First-principles data

CoNi4Si10 (No. 87) (at 10 GPa) was studied in PBEsol, where its computed band gap equals 0.00 eV.
Within PBE, BaZrAu4Al4 (No. 99) (at 6 GPa) is found to have a unit cell dimension a of 4.315 Å, a lattice constant c of 10.48 Å, a density of 9.570 g/cm³, an average nearest-neighbour interatomic distance of 2.648 Å, a minimum distance from Zr to its nearest neighbors of 3.249 Å and a first-shell Zr bond distance (max.) of 3.271 Å.
Within WC, scheelite-type SrWO4 (-1.5% biaxial strain in the (001) plane) is found to have a directional harmonic mean hole mass ⟨1/mh*⟩⁻¹ of 2.337 mₑ.
A sheet of Mo2SSe3 was studied in PBEsol, where its average in-plane Young's modulus Y2D equals 117.9 N/m.
HfO2 (No. 180) was studied in PBE, where its relative energy (rutile phase = 0) equals 251.2 meV per atom.
CsRbAgAuCl6 (No. 216) was studied in PBEsol, where its computed band gap equals 0.00 eV.
WMoN2 (Pmm2) (+1.5% biaxial strain in the (010) plane) was studied in r²SCAN, where its density of states at the Fermi energy equals 0.545 states/eV per atom and its mean Fermi velocity ⟨vF⟩ equals 5.181 10⁵ m/s.
Within PBE, Ta2NbN3 (No. 187) (-0.8% uniaxial strain along [1-100]) is found to have a strain energy Es of 1.193 meV per atom and a uniaxial stress σ (positive in tension) of -4.283 GPa.
Within rigid-ion Morse (force field), ZnSnO3 (No. 12) (+3.6% uniaxial strain along [010]) is found to have an average volume per atom of 12.3 Å^3/atom.
Ti2CrS2Se4 (P3m1) was studied in LDA (remark: doubtful: it includes the strain energy of another functional's geometry), where its formation enthalpy equals -0.98 eV atom⁻¹.
NaLaZr2O6 (Fm-3m) was studied in PBE (remark: doubtful: it includes the strain energy of another functional's geometry), where its relative total energy (Amm2 phase taken as zero) equals 97.34 meV per atom.
InB5N3P3 (No. 38) was studied in rVV10, where its formation enthalpy equals 0.01 eV atom⁻¹.
Within MACE-MPA-0+D3(BJ) (machine-learned potential), CdSb (No. 61) (+1.5% biaxial strain in the (001) plane, other dimensions held) is found to have a strain energy Es of 4.438 meV per atom and a mean in-plane stress (negative in compression) of 1.567 GPa.
Within PBEsol, ScInN2 (No. 166) (+1.5% uniaxial strain along [0001]) is found to have a conduction-band effective mass of 0.63 mₑ.
ScAlAs2 (No. 123) was studied in PBEsol, where its elastic stiffness constant C33 equals 168.1 GPa, its elastic stiffness constant C44 equals 26.11 GPa, its Poisson's ratio νH in the Hill approximation equals 0.283, its longitudinal sound velocity vl (polycrystalline) equals 5.537 km/s, its polycrystalline transverse sound velocity equals 3.044 km/s and its elastic Debye temperature θD equals 376.6 K.
Li2TaNbO6 (No. 148) (+2% biaxial strain in the (0001) plane) was studied in HSE06@PBE, where its computed min. direct gap equals 4.740 eV.